Simulation summary

diamond cubic Si, substitutional Mn, S = 3/2 center, net charge 0, symmetry ~C3v by DD-PBE0 on HSE06 geometries (remark: may be spin-contaminated) => total manganese spin population 3.80 electrons, total silicon spin population -0.80 electrons
beta-Si$_{3}$N$_{4}$, Mn dopant on a Si site, Q = 0, S = 3/2, point group ~Cs by DD-PBE0 on HSE06 geometries => total manganese spin population 2.80 electrons, total nitrogen spin population 0.11 electrons, total silicon spin population 0.08 electrons